[HSE06] pyrochlore thulium titanate: ε_∞ = 4.86, n = 2.21, n_max − n_min = 0.000, sub-gap reflectivity R = 0.141, electronic dipole polarizability = 16.8 Å³ per formula unit
[r2SCAN+rVV10] CaLaAsSe (space group R3m): rms vibrational amplitude of calcium along a single axis at T = 298 K = 0.096 Å, rms vibrational amplitude of lanthanum along a single axis at T = 298 K = 0.083 Å, rms vibrational amplitude of arsenic along a single axis at T = 298 K = 0.086 Å, rms vibrational amplitude of selenium along a single axis at T = 298 K = 0.092 Å
[r2SCAN+SOC] Sr3Si2As4 (space group #15) (remark: The undoped crystal's own electrons and holes change the coefficient by 10 μV/K or more up to 10¹⁸ per cm³ at 900 K, and the second set's often at heavier doping and lower temperature too. Those values hang on the gap, and on giving electrons and holes the same relaxation time. r2SCAN usually makes a gap too narrow. HSE06 gives these bands a gap of 1.47 eV): relaxation-time-normalized electrical conductivity of the undoped crystal along its most conductive axis at 600 K = 9e-05 ×10¹⁸ per Ω m s, relaxation-time-normalized electrical conductivity of the undoped crystal along its most conductive axis at 900 K = 0.0086 ×10¹⁸ per Ω m s, undoped σ/τ along the second-best conducting axis at 600 K = 7.4e-05 ×10¹⁸ per Ω m s, undoped σ/τ along the second-best conducting axis at 900 K = 0.0072 ×10¹⁸ per Ω m s, σ/τ (no doping, third principal direction, T = 600 K) = 3.8e-05 ×10¹⁸ per Ω m s, σ/τ (no doping, third principal direction, T = 900 K) = 0.0036 ×10¹⁸ per Ω m s
[r2SCAN+rVV10] BiInS (space group C2/m): vibrational contribution to the free energy at 50 K = 23 meV per atom, vibrational contribution to the free energy at 100 K = 16 meV per atom, vibrational contribution to the free energy at 200 K = -12 meV per atom, vibrational contribution to the free energy at 298 K = -50 meV per atom, vibrational contribution to the free energy at 600 K = -213 meV per atom, vibrational contribution to the free energy at 1000 K = -488 meV per atom
[r²SCAN] AlSiO4H phase Egg: frequency of the strongest IR mode = 2962 cm-1, intensity of the strongest IR band = 1527 km/mol, infrared intensity sum = 7725 km/mol, max. polar LO freq. = 3045 cm-1
[r2SCAN+SOC] GaBiCaB2O7 (space group #35), free carriers (electrons): thermoelectric power (TEP) at 300 K with doping of 1e+18 per cubic centimetre = -576 μV K⁻¹, thermoelectric power (TEP) at 300 K with doping of 1e+19 per cubic centimetre = -380 μV K⁻¹, thermoelectric power (TEP) at 300 K with doping of 1e+20 per cubic centimetre = -201 μV K⁻¹, thermoelectric power (TEP) at 300 K with doping of 1e+21 per cubic centimetre = -84 μV K⁻¹
[r²SCAN] Al12CoFe (space group #38): ħΩ_p = 3.5 eV, RMS Fermi speed = 0.46 ×10⁶ m/s, density of states at the Fermi level for both spins = 0.33 per eV per atom, Eliashberg coupling constant λ = 0.39, transport electron-phonon coupling constant = 0.39, phonon energy at which the cumulative transport electron-phonon coupling reaches half its total = 23 meV
[r²SCAN] Mo2Ag6O7ClF3 (space group #156) (remark: without LO-TO splitting): highest-frequency Γ mode without LO–TO splitting = 854 cm-1
[r2SCAN+rVV10] tin monotelluride (space group #221): E_form = 0.00 eV/atom [lab value: SnTe (NaCl structure (B1), Fm-3m): formation enthalpy -61.2 kJ/mol (298 K)]
[r2SCAN+SOC] AgYSe2 (space group #113), free carriers (electrons): thermoelectric power (TEP) at 300 K with doping of 1e+18 per cubic centimetre = -377 μV K⁻¹, thermoelectric power (TEP) at 300 K with doping of 1e+19 per cubic centimetre = -190 μV K⁻¹, thermoelectric power (TEP) at 300 K with doping of 1e+20 per cubic centimetre = -64 μV K⁻¹, thermoelectric power (TEP) at 300 K with doping of 1e+21 per cubic centimetre = -51 μV K⁻¹
[HSE06+SOC] BaIn2P2 (space group P21/m), holes: thermoelectric power (TEP) at 900 K with doping of 1e+18 per cubic centimetre = 542 μV K⁻¹, thermoelectric power (TEP) at 900 K with doping of 1e+19 per cubic centimetre = 414 μV K⁻¹, thermoelectric power (TEP) at 900 K with doping of 1e+20 per cubic centimetre = 223 μV K⁻¹, thermoelectric power (TEP) at 900 K with doping of 1e+21 per cubic centimetre = 66 μV K⁻¹
[r²SCAN] CuBSeS (space group #24): largest component of the Pockels tensor = 1.05 pm/V, max. electro-optic FOM (n³r) = 25.8 pm/V, largest n³r divided by the dielectric constant along the field = 2.76 pm/V
[PBEsol+SOC] PtSbS (space group #198): resistivity ρ at 300 K = 73.0 uOhm cm
[HSE06+SOC] Ag2SnSiS4 (space group Pmn21), electrons: thermoelectric power (TEP) at 300 K with doping of 1e+18 per cubic centimetre = -527 μV K⁻¹, thermoelectric power (TEP) at 300 K with doping of 1e+19 per cubic centimetre = -332 μV K⁻¹, thermoelectric power (TEP) at 300 K with doping of 1e+20 per cubic centimetre = -156 μV K⁻¹, thermoelectric power (TEP) at 300 K with doping of 1e+21 per cubic centimetre = -43 μV K⁻¹
[r²SCAN] Sn3Ti2O10 (space group #35): maximum phonon wavenumber = 788 cm-1, highest long-wavelength LO phonon frequency ω_LO = 781 cm-1, average phonon frequency = 383 cm-1, first-moment Debye temperature = 734 K, largest frequency gap in the phonon band structure = 0 cm-1, zero-point vibrational energy (ZPVE) = 71.2 meV per atom
[r2SCAN+SOC] ZnSrBaAs2 (space group #36), p-type conduction (remark: The undoped crystal's own electrons and holes change the coefficient by 10 μV/K or more up to 10¹⁸ per cm³ at 900 K, and the second set's often at heavier doping and lower temperature too. Those values hang on the gap, and on giving electrons and holes the same relaxation time. r2SCAN usually makes a gap too narrow. HSE06 gives these bands a gap of 1.08 eV): thermoelectric power (TEP) at 600 K with doping of 1e+18 per cubic centimetre = 532 μV K⁻¹, thermoelectric power (TEP) at 600 K with doping of 1e+19 per cubic centimetre = 338 μV K⁻¹, thermoelectric power (TEP) at 600 K with doping of 1e+20 per cubic centimetre = 175 μV K⁻¹, thermoelectric power (TEP) at 600 K with doping of 1e+21 per cubic centimetre = 69 μV K⁻¹
[r2SCAN+rVV10] Ga2Mg2Te2S3 (space group #164), absolute temperature 300 K: phonon frequency at 50% of cumulative κ_lat (grain size 100 nm) = 65 cm-1, phonon frequency at 90% of cumulative κ_lat (grain size 100 nm) = 129 cm-1
[r²SCAN] palladium(II) selenide (space group #84), absolute temperature 600 K: percentage ratio of third-order to harmonic forces under classical thermal sampling = 24, percentage contribution of four-phonon processes to the scattering of heat-carrying phonons = 20, 100 × κ_C/(κ_P + κ_C) = 6
[r2SCAN+U and HSE06] ScFeSr3O6 (space group #167): frequency of the strongest IR mode = 249 cm-1, intensity of the strongest IR band = 3571 km/mol, infrared intensity sum = 8602 km/mol, max. polar LO freq. = 611 cm-1
[r2SCAN+SOC] RhLi3H4 (space group #63) (remark: The undoped crystal's own electrons and holes change the coefficient by 10 μV/K or more up to 10¹⁹ per cm³ at 600 K and up to 10²⁰ at 900 K, and the second set's often at heavier doping and lower temperature too. Those values, of which some even have their sign reversed, hang on the gap, and on giving electrons and holes the same relaxation time. r2SCAN usually makes a gap too narrow. HSE06 gives these bands a gap of 1.00 eV): intrinsic c-axis conductivity per unit relaxation time (σ_c/τ) at T = 300 K = 6.2e-05 ×10¹⁸ per Ω m s, intrinsic c-axis conductivity per unit relaxation time (σ_c/τ) at T = 600 K = 0.021 ×10¹⁸ per Ω m s, intrinsic c-axis conductivity per unit relaxation time (σ_c/τ) at T = 900 K = 0.17 ×10¹⁸ per Ω m s
[HSE06] Pt3MgO6 (space group #65): ε_∞ = 7.71, n = 2.78, n_max − n_min = 0.481, sub-gap reflectivity R = 0.221, electronic dipole polarizability = 18.5 Å³ per formula unit
[r²SCAN] CoLaN3 (space group #2): first moment of the normalized lanthanum partial phonon density of states = 114 cm-1, first moment of the normalized cobalt partial phonon density of states = 256 cm-1, first moment of the normalized nitrogen partial phonon density of states = 550 cm-1
[r2SCAN+SOC] KLaSiC4N8 (space group #18), free carriers (electrons): thermoelectric power (TEP) at 600 K with doping of 1e+18 per cubic centimetre = -764 μV K⁻¹, thermoelectric power (TEP) at 600 K with doping of 1e+19 per cubic centimetre = -566 μV K⁻¹, thermoelectric power (TEP) at 600 K with doping of 1e+20 per cubic centimetre = -367 μV K⁻¹, thermoelectric power (TEP) at 600 K with doping of 1e+21 per cubic centimetre = -166 μV K⁻¹
[r2SCAN+SOC] Zn4P6S18 (space group #12): relaxation-time-normalized electrical conductivity of the undoped crystal along its most conductive axis at 900 K = 5.8e-05 ×10¹⁸ per Ω m s, undoped σ/τ along the second-best conducting axis at 900 K = 2.4e-05 ×10¹⁸ per Ω m s, σ/τ (no doping, third principal direction, T = 900 K) = 7.7e-06 ×10¹⁸ per Ω m s